Simulation summary

r2SCAN+rVV10 shifted to the HSE06 gap gives triclinic C15H12AuNO2 in No. 2 an onset of direct absorption at 1 per μm of 3.25 eV, a computed onset above band gap of 0.00 eV, an onset of direct absorption at 10 per μm of 3.82 eV, a direct absorption at 589 nm of 0.00 per μm and an efficiency of an ideal solar cell 0.5 μm thick by direct absorption of 2.5 %.

HSE06 hybrid DFT gives monoclinic Li2ScAsSe4 in No. 10 a computed band gap of 1.65 eV.

r2SCAN+U shifted to the HSE06 gap predicts that rhombohedral CuFe5(PO4)6 in No. 146 has a refractive index at 589 nm (across c) of 2.50 and a refractive index at 589 nm (along c) of 2.61.

r2SCAN shifted to the HSE06 gap gives KCrHfS4 in P2/m a refractive index at 589 nm (nearly perpendicular to the ab plane) of 2.35, a refractive index at 589 nm (at 3° from a) of 2.86 and a refractive index at 589 nm (along b) of 2.98.

r2SCAN+rVV10 gives NiTh5Se4 in I4/m a mean Bader charge (Ni) of -2.10 e, a mean Bader charge (Th) of 1.65 e and a mean Bader charge (Se) of -1.54 e.

r2SCAN meta-GGA gives orthorhombic Hf4ZnIn2 in No. 65 a volume of 21.5 Å³/atom.

r2SCAN+rVV10 shifted to the HSE06 gap predicts that rhombohedral C21H21OP in No. 146 has a refractive index at long wavelengths of 1.76, an electronic permittivity of 3.10, a refractive index at 589 nm of 1.80, a birefringence at long wavelengths of 0.019, a birefringence at 589 nm of 0.019 and a Abbe number of 25.

r2SCAN meta-GGA predicts that tetragonal InSe in No. 139 has a mean Bader basin volume (In) of 20.9 Å³ and a mean Bader basin volume (Se) of 29.2 Å³.

r2SCAN meta-GGA predicts that La2Ni4Sn3Sb in P-4m2 has a field gradient Vzz (La) of 2.87 ×10²¹ V/m², a field gradient's asymmetry (La) of 0.84, a quadrupole coupling size (La) of 14.3 MHz, a highest NQR line (La) of 2.83 MHz, a field gradient Vzz (Sb) of -17.5 ×10²¹ V/m² and a field gradient's asymmetry (Sb) of 0.00.

r2SCAN meta-GGA gives Ag3InF8 in P1 a mean Bader charge (Ag) of 1.13 e, a mean Bader charge (In) of 2.17 e and a mean Bader charge (F) of -0.70 e.

r2SCAN+rVV10 predicts that monoclinic C7H4N2O2Se in No. 4 has an electrons per atom (filled shells, N 2p) of 2.7, a band centre from the valence band top (filled shells, N 2p) of -4.89 eV, an electrons per atom (filled shells, Se 4p) of 3.6 and a band centre from the valence band top (filled shells, Se 4p) of -3.22 eV.

r2SCAN + SOC gives GeBr3Cl in Pmn21 a valence spin splitting of 1 meV and a conduction spin splitting of 0.00 meV.

r2SCAN meta-GGA gives tetragonal TiW2Mn in No. 129 a bulk modulus of 254 GPa.

r2SCAN + SOC predicts that trigonal MgRu2O6 in No. 162 has a magnetic anisotropy constant of 2.97 MJ/m³ and a magnetic anisotropy energy of 0.91 meV per magnetic atom.

r2SCAN meta-GGA gives SrRh2Zn2 in I4/mmm an electrons per atom (filled shells, Rh 4d) of 8.8, a band centre from the Fermi level (filled shells, Rh 4d) of -2.00 eV, an electrons per atom (filled shells, Zn 3d) of 10 and a band centre from the Fermi level (filled shells, Zn 3d) of -6.94 eV.

r2SCAN meta-GGA predicts that monoclinic Cs3IrF6 in No. 12 has an electron mass (at 18° from [101]) of 2.7 m_e, an electron mass (at 14° from [10−1]) of 3.3 m_e and an electron mass (along b) of 3.7 m_e.

r2SCAN meta-GGA predicts that La2RhGe6 in P-3m1 has a mean Bader charge (La) of 1.46 e, a mean Bader charge (Rh) of -0.64 e and a mean Bader charge (Ge) of -0.38 e.

r2SCAN meta-GGA gives orthorhombic V4Mn3Ni in No. 47 a formation energy of -0.16 eV/atom.

r2SCAN meta-GGA predicts that Pd3AuGa in P-1 has a computed band gap of 0.00 eV.

r2SCAN+rVV10 gives Sr2Au2Bi3 in C2/m a shear modulus of 22.0 GPa, a Young's modulus of 58.3 GPa, a Poisson ratio of 0.32, a density of 9.90 g/cm³, a hydrostatic bulk modulus of 54.5 GPa and a universal anisotropy index of 0.36.

r2SCAN meta-GGA gives orthorhombic LaBiScO2 in No. 63 a field gradient Vzz (La) of -2.54 ×10²¹ V/m², a field gradient's asymmetry (La) of 0.70, a quadrupole coupling size (La) of 12.6 MHz, a highest NQR line (La) of 2.57 MHz, a field gradient Vzz (Bi) of -72.1 ×10²¹ V/m² and a field gradient's asymmetry (Bi) of 0.08.

r2SCAN meta-GGA gives the 99Ru Mössbauer spectrum of V12MoRu3 in P4/mmm a mean isomer shift against Ru metal of 0.25 mm/s.

r2SCAN meta-GGA predicts that tetragonal TmNi2P2 in No. 139 has a states at the Fermi level of 0.28 per eV per atom.

r2SCAN + SOC predicts that orthorhombic K5(AsO4)F2 in No. 38 has a r2SCAN gap with the coupling of 4.27 eV.